Compound	Symmetry	System	Theory	Remark	Result
ZnCoFe₂	P4/mmm	same cell size and shape as Fe₂CoAl	PET-OMat-S (machine-learned potential)	-	elastic stiffness constant C44 96.18 GPa; Voigt-Reuss-Hill Poisson ratio ν_VRH 0.337
Ga₂AsSb	P3m1	-	PET-OMat-S+D3(BJ) (machine-learned potential)	-	elastic stiffness constant C44 24.16 GPa; Voigt-Reuss-Hill Poisson ratio ν_VRH 0.275; empirical-model Hv 4.560 GPa; polycrystalline P-wave velocity 4.247 km s⁻¹; transverse acoustic velocity vT in polycrystalline form 2.368 km s⁻¹; Debye characteristic temperature from elastic data 265.3 K
Al₄CuRu	P4/mmm	-	MACE-MPA-0 (machine-learned potential)	-	elastic stiffness constant C44 53.58 GPa; Voigt-Reuss-Hill Poisson ratio ν_VRH 0.270; polycrystalline P-wave velocity 6.688 km s⁻¹; transverse acoustic velocity vT in polycrystalline form 3.755 km s⁻¹; Debye characteristic temperature from elastic data 487.7 K
hafnium silicon selenide (HfSiSe)	P4/nmm	-	PET-MAD-S 1.6+D3(BJ) (machine-learned potential)	-	elastic stiffness constant C44 92.57 GPa; Voigt-Reuss-Hill Poisson ratio ν_VRH 0.208; polycrystalline P-wave velocity 4.768 km s⁻¹; transverse acoustic velocity vT in polycrystalline form 2.895 km s⁻¹; Debye characteristic temperature from elastic data 363.4 K
Co₂CuNb	P4/mmm	-	SevenNet-0 (machine-learned potential)	doubtful: it relaxed to a cell whose proportions differ from the given one's by over 8%	elastic stiffness constant C44 38.02 GPa; Voigt-Reuss-Hill Poisson ratio ν_VRH 0.399; polycrystalline P-wave velocity 5.185 km s⁻¹; transverse acoustic velocity vT in polycrystalline form 2.128 km s⁻¹; Debye characteristic temperature from elastic data 309.0 K
Zr₂HfS₆	P3̄m1	-	PET-MAD-S 1.6+D3(BJ) (machine-learned potential)	-	elastic stiffness constant C44 9.13 GPa; Voigt-Reuss-Hill Poisson ratio ν_VRH 0.234
TiSiC2	P3m1	-	PET-MAD-S 1.6 (machine-learned potential)	-	elastic stiffness constant C44 76.51 GPa; Voigt-Reuss-Hill Poisson ratio ν_VRH 0.258; polycrystalline P-wave velocity 9.555 km s⁻¹; transverse acoustic velocity vT in polycrystalline form 5.459 km s⁻¹; Debye characteristic temperature from elastic data 795.9 K
Ta2VN3	P-6m2	-	PET-MAD-S 1.6 (machine-learned potential)	-	elastic stiffness constant C44 219.2 GPa